DFT results

Task: estimate the LAK on r²SCAN geometries result for an O atom (neighbours In at 2.08 Å (which has 5 O), Zn at 2.10 Å (5 O), In at 2.13 Å (5 O); 2.58 Å from the defect) at an O vacancy (charge +1; the missing O was bonded to 2 In, 1 Ga and 1 Zn; nearest metals Zn at 1.8 Å, In at 2.0 Å, Ga at 2.1 Å, In at 3.1 Å and Ga at 3.6 Å) in InGaZnO4 (amorphous, quench rate = 3 K/ps) (remark: not checked against measurements; a learned potential made the glass; it may ionize in a larger cell; this form is never the stable one in HSE06).
Answer: Fermi contact coupling A_iso of ¹⁷O -35.3 MHz, oxygen-17 principal hyperfine parameter A of smallest magnitude -24.7 MHz, ¹⁷O hyperfine principal value (intermediate in magnitude) -25.1 MHz and largest-magnitude principal component of the oxygen-17 hyperfine interaction -56.0 MHz

Task: estimate the r²SCAN result for an O atom (neighbours Ga at 1.85 Å (which has 3 O), Ga at 1.87 Å (4 O), Ga at 1.99 Å (5 O); 3.48 Å from the defect) at an O vacancy (charge +1; the missing O was bonded to 2 Ga and 1 Zn; nearest metals Ga at 1.8 Å, Zn at 2.4 Å, Ga at 3.0 Å, Ga at 3.1 Å and Ga at 3.2 Å) in amorphous Ga-Zn-O with Ga:Zn = 2:1 (remark: not checked against measurements; a learned potential made the glass; this form is never the stable one in HSE06).
Answer: Fermi contact coupling A_iso of ¹⁷O -57.1 MHz, oxygen-17 principal hyperfine parameter A of smallest magnitude -46.9 MHz, ¹⁷O hyperfine principal value (intermediate in magnitude) -47.2 MHz and largest-magnitude principal component of the oxygen-17 hyperfine interaction -77.2 MHz